Computed values

Pt (Fm-3m), free-standing 0.78 nm thick (100) film, 4 atomic layers, 300 K, current along [001] by RPBE on rescaled PBEsol geometries (remark: not checked against measurements) => Sharvin conductance per width GSh/W at a Fermi-level offset of -0.2 eV 15.7 G₀/nm, Sharvin conductance per width GSh/W at a Fermi-level offset of -0.1 eV 15.2 G₀/nm, Sharvin conductance per width GSh/W at a Fermi-level offset of +0.1 eV 13.8 G₀/nm, Sharvin conductance per width GSh/W at a Fermi-level offset of +0.2 eV 11.7 G₀/nm
gas-phase dissociative electron attachment e⁻ + BMe2(OMe) → BMe2⁻ + OCH3 by B2GP-PLYP-D3(BJ)//ωB97X-D3(BJ) (remark: not checked against measurements) => 0 K thermochemical limit for the reaction 5.85 eV
Al(C₂H₅)₂(CH₃)(ads) on Al₃Ta(110) with Al termination by rev-vdW-DF2 (remark: this method missed its lab check) => ΔE_ads (negative for stable adsorption) -1.35 eV, formation energy, ΔE_form, using solid Al, CH₄ gas and H₂ gas as references 2.26 eV
the gas-phase reaction [Cu(iPr-fmd)]2 → 2 Cu(iPr-fmd), iPr-fmd: N,N'-diisopropylformamidinato by a collision-limit estimate on PBE0-D3(BJ) (remark: not checked against measurements; the functionals disagree widely) => log₁₀ of the upper-bound high-pressure-limit rate coefficient in s⁻¹ at 200 °C -29.6, log₁₀ of the upper-bound high-pressure-limit rate coefficient in s⁻¹ at 300 °C -20.8, log₁₀ of the upper-bound high-pressure-limit rate coefficient in s⁻¹ at 400 °C -14.6
amorphous Al2O3 with 7.2 OH per nm², reaction O-H* + AlMe3 → O-AlMe2* + CH4 (AlMe3 = trimethylaluminium), 1.11 nm² cell by HSE06-D3(BJ)//r2SCAN+rVV10 (remark: r2SCAN+rVV10 missed its lab check on barriers; a lower path may exist; one patch of a glass that a learned potential made; the slab has a lower form) => transition-state level, with the zero of energy at the separated reactants -1.45 eV
4H-SiC (P63mc), F on C's site, 4H polytype, charge 0, spin 1/2, on the quasi-cubic site of C, about Cs symmetry, nucleus: Si with 3 C at 1.83 to 1.85 Å, with the most spin by HSE06 (remark: the isotropic part lacks core polarization) => smallest-magnitude principal value of the ²⁹Si hyperfine tensor -56.4 MHz, middle principal silicon-29 HFC value by magnitude -56.5 MHz, largest-magnitude principal value of the ²⁹Si hyperfine tensor -219 MHz
anatase TiO₂:Sc,H (1 Sc replacing Ti, 1 interstitial H, 8-formula-unit cell), most stable of the configurations considered, cell and ions relaxed without stress, Cm (No. 8), a ≤ b along the ideal anatase axes by LDA (remark: the same calculation in PBEsol on the r2SCAN+rVV10 structure missed its lab check) => aa component of the electronic dielectric tensor 6.57, electronic dielectric constant ε∞ along b 6.11, c-axis electronic dielectric constant 5.84
Mo (Im-3m), Mn migration by the vacancy mechanism, path: the lowest for long-range travel, on Mo's site, paired with a vacancy of Mo by PBEsol (remark: a rival form or path lies close; this method missed its lab check) => lowest principal value of the migration dipole tensor, P_saddle − ⟨P_ground⟩ with the ground state averaged over its orientations (positive when it dilates the lattice) -6.0 eV, middle principal value of the elastic dipole difference between the transition state and the orientational average of the ground state, positive for expansion 0.3 eV, largest principal value of the saddle-point elastic dipole tensor relative to the orientationally averaged ground-state dipole tensor (positive for lattice expansion) 0.4 eV
6-atom cluster of palladium on an α-cristobalite SiO₂(101) slab terminated with 4.9 single silanols nm⁻², most stable cluster geometry obtained, surface reaction not included by r2SCAN+rVV10 (remark: this method missed its lab check; may include a change of the surface itself; rests on an intact structure that is metastable against reacting with the surface) => energy cost of dividing into two surface-bound clusters with 3 and 3 atoms 3.12 eV
nickel monosilicide (Pnma, #62), unsupported Ø 1 nm nanowire with [010] axial orientation, made, Ni₁₁Si₁₁ per period, 22 atoms in total by PBEsol on rescaled r2SCAN geometries => N(EF) 0.535 states/(eV atom)
amorphous oxide of In and Ga in the atomic ratio 1:1, O atom (bonded to 2 In and 1 Ga; to 2 In and 2 Ga without the defect; 3.63 Å from the defect) at interstitial H (charge +1; as a hydroxyl; nearest metals Ga at 2.5 Å, Ga at 2.7 Å, In at 2.7 Å, In at 2.7 Å and Ga at 2.8 Å) by r2SCAN (remark: not checked against measurements; a learned potential made the glass; without the cell's charged background, about 0.2 eV higher per unit of positive charge; with the core hole its sign may differ) => initial-state O 1s core-level binding energy shift relative to the O average in the defect-free film 0.07 eV, initial-state ΔBE(O 1s) vs. the same atom without the defect -0.03 eV
polar Pca2_1 ZrO₂(001) slab between two RuAl(110) electrodes held at the same potential, film: 8 cation layers, single domain, electrodes: CsCl-type RuAl strained to film, interfaces: abrupt, polarization reference: cubic fluorite by PBEsol on r2SCAN+rVV10 geometries (remark: not checked against measurements) => out-of-plane electric field Ez inside the film (negative if antiparallel to P) 1.0 MV/cm